the reaction O3* → O2* + O* on Rh(111) precovered with 9.9 O per nm², 1.01 nm² cell; harmonic transition-state theory on rev-vdW-DF2 (remark: this method missed its lab check on clean surfaces' barriers; the layer rearranges into a higher form than its reference, and a lower one may exist; the saddle has no imaginary mode on a rigid slab; the search may have missed a lower arrangement of the layer); log10 of the reverse rate constant in s⁻¹ at 300 °C, per site at unit coverages -1.7
reaction of adsorbed BH<sub>3</sub> with adsorbed F to give adsorbed BH<sub>2</sub> and adsorbed HF on Ir(211) pre-covered with 12.8 F atoms per nm², lateral cell area: 1.09 nm²; harmonic transition-state theory on optB88-vdW//rev-vdW-DF2 (remark: the same calculation in rev-vdW-DF2 missed its lab check on clean surfaces' barriers; a bond is so stretched that an adsorbate may be little more than its pieces; the layer rearranges into a higher form than its reference, and a lower one may exist; an adsorbed state may be short-lived); log10 of the reverse rate constant in s⁻¹ at 300 °C, per site at unit coverages -2.0
reaction ZrHCpCl2* + H* → ZrCpCl2* + H2* on Al-terminated D023-ZrAl3(110); harmonic transition-state theory on r2SCAN+rVV10//rev-vdW-DF2 (remark: the same calculation in rev-vdW-DF2 missed its lab check on barriers); log10 of the reverse rate constant in s⁻¹ at 300 °C, per site at unit coverages 3.9
reaction Mo(NH2)Cp2* + H* → Mo(NH2)(Cp)* + CpH* on Mo/N-terminated β-Mo2N(001); harmonic transition-state theory on r2SCAN+rVV10//rev-vdW-DF2 (remark: the same calculation in rev-vdW-DF2 missed its lab check on barriers; only an estimate, as no saddle converged); log10 of the reverse rate constant in s⁻¹ at 300 °C, per site at unit coverages -11.6
the reaction Si2H6* → SiH3SiH2* + H* on Si-terminated Mo3Si(110) precovered with 17.7 F per nm², 1.35 nm² cell; harmonic transition-state theory on optB88-vdW//rev-vdW-DF2 (remark: the same calculation in rev-vdW-DF2 missed its lab check on clean surfaces' barriers; the surface itself rearranges; the layer rearranges into a higher form than its reference, and a lower one may exist; an adsorbed state may be short-lived); log10 of the reverse rate constant in s⁻¹ at 300 °C, per site at unit coverages 4.0
reaction Ni(dmap)2* → Ni(dmap)* + dmap* on Al-terminated NiAl(100), dmap: 1-dimethylamino-2-propoxide; harmonic transition-state theory on rev-vdW-DF2 (remark: this method missed its lab check on barriers); log10 of the reverse rate constant in s⁻¹ at 300 °C, per site at unit coverages 4.4; log10 of the reaction probability per incident gas molecule at 300 °C 0.0
reaction W(cyclo[CCHCHCHCHCH])* → W* + cyclo[CCHCHCHCHCH]* on Si-terminated tetragonal WSi2(112) precovered with 14.5 Si per nm², lateral cell area: 1.24 nm²; harmonic transition-state theory on RPBE//rev-vdW-DF2 (remark: an adsorbed state may be short-lived; the surface itself rearranges; the layer rearranges into a lower form than its reference; the search may have missed a lower arrangement of the layer); log10 of the reverse rate constant in s⁻¹ at 300 °C, per site at unit coverages 2.4
surface reaction SiH<sub>2</sub>I<sub>2</sub>* → SiH<sub>2</sub>I* + I* on silicon-terminated TaSi<sub>2</sub>(10-12) precovered with 7.9 CH<sub>3</sub>/nm², lateral cell area: 1.53 nm²; harmonic transition-state theory on r2SCAN+rVV10//rev-vdW-DF2 (remark: the same calculation in rev-vdW-DF2 missed its lab check on clean surfaces' barriers; the surface itself rearranges; an adsorbed state may be short-lived; the layer rearranges into a higher form than its reference, and a lower one may exist; the layer has a lower arrangement that the search missed; a lower path, on which other bonds change too, may exist; the barrier may be too low, as DFT didn't follow the whole path); log10 of the reverse rate constant in s⁻¹ at 300 °C, per site at unit coverages -11.6